Simulation summary

Task: estimate the rev-vdW-DF2 result for an adlayer of cod on Ir(100) (1.86 nm² cell, cod: 1,5-cyclooctadiene) (remark: not checked against measurements).
Answer: coverage-averaged adsorption energy at 0.5/nm², per adsorbate, negative when stable -2.88 eV, coverage-averaged adsorption energy at 1.1/nm², per adsorbate, negative when stable -2.83 eV, coverage-averaged adsorption energy at 1.6/nm², per adsorbate, negative when stable -2.67 eV, coverage-averaged adsorption energy at 2.7/nm², per adsorbate, negative when stable -2.19 eV and coverage-averaged adsorption energy at 3.2/nm², per adsorbate, negative when stable -1.95 eV